First-principles data

NiRe2O8 (C2/m), (110) surface, ending in half a plane of O over half a plane of O and Re, from the bulk band edges by HSE06 => electron affinity 4.99 eV
AgBi2F12 (silver bismuth fluoride) (No. 2), (001)-oriented surface, F termination above F and BiF, from the bulk band edges by HSE06 => electron affinity 8.21 eV
Y4Al2O9 (P21/c), (20-1) surface, ending in Y4Al2O9 over Y4Al2O9, from the bulk band edges by r²SCAN => electron affinity 0.79 eV
elpasolite Rb2NaYF6 (Fm-3m), (111) surface, ending in half a plane of Na over RbF3, from the bulk band edges by r²SCAN => electron affinity -0.61 eV
CaFe3O(PO4)3 (No. 11), (001)-oriented surface, O termination above O and P, from the bulk band edges by r²SCAN+U => electron affinity 6.03 eV
Ba2Zn3As2O2 (No. 139), (105)-oriented surface, a half layer of O termination above Zn, from the bulk band edges by HSE06 => electron affinity 2.70 eV
Ba6ZrS8 (Fm-3m), (210) surface, ending in S over Ba2ZrS2, from the bulk band edges by HSE06 => electron affinity 2.33 eV
BaCuF4 (Cmc21), (010) surface, ending in F over F and Ba, from the bulk band edges by HSE06 => electron affinity 3.62 eV